CoFe5Si2 [P-4m2, tetragonal] by r²SCAN-L → density of electronic states g(E) within roughly 0.4 eV on either side of the Fermi level 0.660 states/eV per atom, spin polarization P close to the Fermi level -3.58 %, highest spin moment of any atom 2.572 Bohr magnetons